At the r2SCAN meta-GGA level, L12 PtAu3 (element: Pt) shows a mean screening shift of Pt 4f7/2 of 0.48 eV.